Q: What does PBEsol give for hydrogen interstitial migration in fcc Cu (path: the lowest for long-range travel) (remark: this method missed its lab check)?
A: The migration barrier at a hydrostatic volumetric strain of -1.5% is 0.422 eV, the migration barrier at a hydrostatic volumetric strain of +1.5% is 0.381 eV, the lowest migration barrier over all orientations under -2% biaxial strain in the (111) plane is 0.410 eV, the lowest migration barrier over all orientations under +2% biaxial strain in the (111) plane is 0.316 eV, the diffusion barrier for the most favourable orientation under uniaxial [100] loading, strain -1% is 0.403 eV and the diffusion barrier for the most favourable orientation under uniaxial [100] loading, strain +1% is 0.398 eV.

Q: What does PBEsol on HSE06 geometries give for a boron atom occupying a silicon lattice site next to a phosphorus atom occupying a silicon lattice site in beta-Si$_3$N$_4$ (#176) (charge -1, spin 1/2, about C1 symmetry, nucleus: Si with 4 N at 1.73 to 1.74 Å, 4.89 Å from the atom with the most spin) (remark: this charge is never the stable one; the isotropic part lacks core polarization)?
A: The A$_{iso}$(²⁹Si) is -39.6 MHz and the anisotropic ²⁹Si hyperfine constant b (A∥ = a + 2b) is -1.86 MHz.

Task: estimate the PBEsol result for lanthanum rhodium silicide (LaRh$_3$Si$_2$) (#191) (remark: the lattice has imaginary phonons at 295 K in one or more functionals).
Answer: unit-cell edge length a 5.5689 Å and c-axis length 3.639 Å

Q: What does ωB97M-V//ωB97X-D3(BJ) give for the reactant complex of the gas-phase reaction HfCp2Cl2 + SiH(OSiH3)3 → Hf(Si(OSiH3)3)Cp2Cl + HCl (singlet; second reactant: a molecular model of a hydride; surface modeled: silica) (remark: not checked against measurements)?
A: The relative enthalpy ΔH at 298 K (isolated reactants taken as zero) is -30.1 kJ mol⁻¹.